Computed values

- intermetallic Fe₃PtNi₄ (P4/mmm): WC net moment 1.41 μB/atom